DFT results

Crystal & Symmetry & Method & Remark & Highest Γ-point phonon frequency [cm^-1] \\
\hline
Cd4TaNbN6 & C2 & HISS & without LO-TO splitting & 819 \\
Ba$_{2}$MgIn$_{3}$ & Cm, No. 8 & DFT (r2SCAN) & without LO-TO splitting & 214 \\